Computed values

At the r2SCAN molecular dynamics level, the recoil ejection of O from the surface of clean Cu(111) surface after addition of 1.5 O/nm² (kick along the outward normal to the O atom, which has 3 O-Cu bonds to the surface and is outermost, 0.66 nm² cell at 0 K) (remark: not checked against measurements; may be off, as the trajectory didn't conserve energy well) shows an outward E_kin of O after escape (estimate for 5.02 eV recoil) of 0.10 eV.